Calculated properties

gaseous CHF=CH, name: 2-fluorovinyl radical; ωB97M-V without VV10//ωB97X-D3(BJ) (remark: not checked against measurements); mean static electronic polarizability 4.03 Å³